According to DFT-r2SCAN, Y5SiSe5 (P-1) has a lattice constant a of 5.764 Å, a lattice constant b of 7.098 Å and a lattice constant c of 8.159 Å.